Simulation summary

A neutral vacancy on the nickel sublattice (V_Ni) (site 5 of 5) in Ni₁₄MnAs [No. 123] (32 atoms/cell) was studied in HISS, where its cell spin magnetic moment equals 31.8 Bohr magnetons and its max. atomic spin moment ms equals 4.252 Bohr magnetons.
Within HISS, Se substituting for Te in NpTe [Pm-3m] (1 in 16) is found to have a cell spin magnetic moment of 78.4 Bohr magnetons and a max. atomic spin moment ms of 4.187 Bohr magnetons.
Within r2SCAN+rVV10, a neutral vacancy on the chlorine sublattice (V_Cl) in In₂CuSe₃Cl [No. 1] (35 atoms/cell) is found to have a cell spin magnetic moment of 0.945 Bohr magnetons and a max. atomic spin moment ms of 0.178 Bohr magnetons.
Within r2SCAN+D4, a neutral vacancy on the zinc sublattice (V_Zn) (site 2 of 3) in Zn₃MgS₃Te [No. 6] (32 atoms/cell) (remark: doubtful) is found to have a cell spin magnetic moment of 0.220 Bohr magnetons and a max. atomic spin moment ms of 0.060 Bohr magnetons.
Within r2SCAN+D3(BJ), a neutral gallium self-interstitial (Gaᵢ) in Al₅GaIn₂N₈ [No. 8] (32 atoms/cell) (remark: doubtful: the moment doesn't fit the electron count, so bands are partly filled on this k-mesh) is found to have a cell spin magnetic moment of 0.778 Bohr magnetons and a max. atomic spin moment ms of 0.063 Bohr magnetons.
A neutral I vacancy (site 3 of 4) in TeI4 [P-1] (30-atom cell) was studied in optB88-vdW, where its cell spin magnetic moment equals 1 Bohr magnetons and its max. atomic spin moment ms equals 0.392 Bohr magnetons.
Within r2SCAN+D3(BJ)-ATM, In3Si3PTe8 [P1] (middle pair) (remark: doubtful: the moment doesn't fit the electron count, so bands are partly filled on this k-mesh) is found to have a cell spin magnetic moment of 0.729 Bohr magnetons and a max. atomic spin moment ms of 0.047 Bohr magnetons.
A substitutional europium impurity at the gadolinium site (Eu_Gd) in CuGdO₂ [No. 194] (1/8 substitution) was studied in DFT-PBEsol, where its cell spin magnetic moment equals 55 Bohr magnetons and its max. atomic spin moment ms equals 6.776 Bohr magnetons.
Within DFT-PBEsol, a substitutional nitrogen impurity at the oxygen site (N_O) (3-fold site) in NiBaSe₂O₈ [No. 148] (1/32 substitution) is found to have a cell spin magnetic moment of 9 Bohr magnetons and a max. atomic spin moment ms of 1.675 Bohr magnetons.
As substituting for S (site 2 of 4) in Mg3Zn3S4Te2 [P3m1] (1 in 12) was studied in DFT-r2SCAN (remark: doubtful: the moment doesn't fit the electron count, so bands are partly filled on this k-mesh), where its cell spin magnetic moment equals 0.502 Bohr magnetons and its max. atomic spin moment ms equals 0.069 Bohr magnetons.
Within DFT-r2SCAN, a substitutional tellurium impurity at the silver site (Te_Ag) in orthorhombic AgCNS (1/8 substitution) is found to have a cell spin magnetic moment of 1 Bohr magnetons and a max. atomic spin moment ms of 0.168 Bohr magnetons.
Within MS0, a substitutional gold impurity at the beryllium site (Au_Be) in BeO [No. 136] (1/32 substitution) is found to have a cell spin magnetic moment of 0.999 Bohr magnetons and a max. atomic spin moment ms of 0.470 Bohr magnetons.